gallium aluminum nitride Ga3Al4N7 (space group R-3m) by TASK → calculated maximum gap around the Fermi energy 4.322 eV, calculated ε(lowest unoccupied) − ε(highest occupied) 4.322 eV
strontium iridium cobalt silicide Sr2IrCoSi2 (space group P-4m2), Ir(Si)⁰ center, 24-atom supercell by HSE06 → density of electronic states g(E) within roughly 0.4 eV on either side of the Fermi level 0.477 states/eV per atom
Rb2MoBr5I (space group I4mm), V(Mo)⁰ center, 36-atom cell, chemical potentials of the pure elements by HSE06 (remark: doubtful: it includes the strain energy of another functional's geometry) → E_f 3.60 eV
sodium iron fluoride NaFeF3 (space group Pnma), (100) facet, t_film = 5.7 Å by HSE06 → average nearest-neighbour interatomic distance 2.020 angstrom, height difference between the highest and lowest nuclei in the film 4.665 angstrom, shortest interatomic distance 1.898 angstrom
ordered Cd0.5Zn0.5S (space group Cm) by PET-MAD-S 1.6+D3(BJ) (machine-learned potential) → cell volume per atom 22.0 A^3/atom
SrMgRh4 (space group F-43m) by r2SCAN+D3(BJ)-ATM → density of electronic states g(E) within roughly 0.4 eV on either side of the Fermi level 0.990 states/eV per atom
SrPSe3 (space group P21/c), (110) facet, t_film = 9.2 Å by GGA-PBEsol → average nearest-neighbour interatomic distance 2.370 angstrom, height difference between the highest and lowest nuclei in the film 8.702 angstrom, shortest interatomic distance 2.131 angstrom
Ti2TaNb3 (space group P-1), (100) surface, 10.4 Å film by r²SCAN → surface energy σ 2.45 J m⁻²
Ca-Y-Pt-In compound CaYPt4In2 (space group P-6m2) by PET-OMat-S (machine-learned potential) → K0 95 GPa
Pb3Cd5S6Te2 (space group Cm), V(Pb)⁰ center (next to 1 S and 3 Te), 32-atom cell, chemical potentials of the pure elements by LDA (remark: doubtful: it includes the strain energy of another functional's geometry) → E_f 1.37 eV
W-Mo-Cr compound WMoCr (space group P4/nmm), (100) facet, t_film = 9.1 Å by HSE12s+SOC → calculated VBM–CBM gap 0.00 eV
rubidium lithium bismuth chloride RbLi2BiCl6 (space group R-3), (11-20) facet, t_film = 13.1 Å by HISS (remark: doubtful: it includes the strain energy of another functional's geometry) → surface energy σ 0.16 J m⁻²
Sb2STe2 (space group Pm), two-dimensional (2D) nanosheet, number of layers: 1 by r2SCAN+rVV10 (remark: doubtful: it includes the strain energy of another functional's geometry) → enthalpy of formation -0.12 eV per atom
Y-Sc-Ru-Ni compound Y3ScRu6Ni2 (space group R3m) by GGA-PBEsol → density of electronic states g(E) within roughly 0.4 eV on either side of the Fermi level 0.866 states/eV per atom, energy relative to the composition-weighted average of Sc2Ru3Ni and Y2Ru3Ni in their R-3m forms 5.983 meV/atom
Ba4AgIn (space group P4/mmm) by GGA-PBEsol (remark: without LO-TO splitting) → ω_max(Γ) 95 cm^-1
hafnium niobium tin sulfide Hf2NbSnS8 (space group P2/m), two-dimensional (2D) nanosheet, 2 monolayers by rev-vdW-DF2 → density of electronic states g(E) within roughly 0.2 eV on either side of the Fermi level 0.284 states/eV per atom